DFT results

- N dangling bond plus added F (two Si back-bonds) near the Si$_3$N$_4$/GaN polar-face interfaces, 2.5 Å into amorphous Si$_3$N$_4$ from interface 2 (N face, (000$\bar{1}$), of GaN): HSE06 (remark: one site in one model; the passivant doesn't stay bonded at the defect; the defect moves or rebonds away from this site; this method missed its lab check) 14N isotropic hyperfine interaction at the main spin-bearing atom, charge state +1 25.4 MHz
- interstitial H in amorphous In-Ga oxide (In:Ga = 1:1), mean over sites: HSE06 (relaxed in HSE06) + transition-state theory with r2SCAN prefactors (remark: a learned potential made the glass; not checked against measurements; leaves out hops that are too fast for the theory, which lowers the mean) lg(k/s⁻¹) of the lowest-barrier H⁺ hop to a different O at 400 °C, charge state +1 8.0
- bilayer of GaSe-type GaInS2 (S-In-Ga-S from the bottom) on SnS2 in AbC AccA stacking, site order bottom to top, uppercase = anion, coherently strained layers: LDA (remark: not checked against measurements) vertical separation between the closest atomic planes of neighboring layers 2.839 Å, electrostatic potential step Δφ across the slab (vacuum above minus below) 456.2 mV, interlayer shear mode frequency in the rigid-layer approximation 18.8 cm-1, layer-breathing phonon frequency with the layers treated as rigid 32.0 cm-1
- gas-phase dissociation Y(NH2)(NEtMe)2 → Y(NH2)(NEtMe) + NEtMe: r2SCAN-D4//ωB97X-D3(BJ) (remark: not checked against measurements) BDE at 0 K 3.31 eV
- clean (111) surface of iridium, band of the antisymmetric C-H stretch of CH3 bonded to Al and Ir (the higher in wavenumber of 2 such; one mode per cell) at the reacting site before the step Cl* + AlMe2* → AlMe2Cl (earlier: AlMe2Cl monomer dissociates at its bond to Cl), 1.0 nm² surface cell: GGA-PBEsol ⟨d⟩ of the stretching bonds 1.104 Å
- bare Ni(111), ordered monolayer of the phosphonic acid C18H39O3P (R-PO(OH)2 → RPO3H* + ½ H2, R = octadecyl), 4.81 molecules per nm², 1 per cell: rev-vdW-DF2 (remark: this kind of calculation missed its lab check; such tilts were far too large) chain tilt θ$_t$ away from the perpendicular to the surface 31 deg
- α-cristobalite SiO$_2$(101) with a single-silanol density of 4.9 nm⁻², loss peak (mostly the O-H stretch of weakly hydrogen-bonded OH bonded to Si; the higher in wavenumber of 2 such) in the infrared difference spectrum (after less before, reacting groups only, field normal to the surface, 20 cm-1 line width) of the step O-H* + Si(nPr)(OMe)3 → O-Si(nPr)(OMe)2* + MeOH, 1.6 nm² surface cell: r2SCAN+rVV10 (remark: such values missed their lab check in r2SCAN+rVV10; the product may have lower forms) band position (harmonic approximation) 3773 cm-1
- isolated Si adatom on the bare InAs(110) surface: GGA-PBEsol (remark: not checked against measurements; the adatom is metastable, as it's lower once it enters or rearranges the surface) adsorption energy relative to the free atom (negative = bound) -3.242 eV